DFT results

1. Gd3Si5 on Si(111), with segregated As: r²SCAN interface energy 0.15 J/m²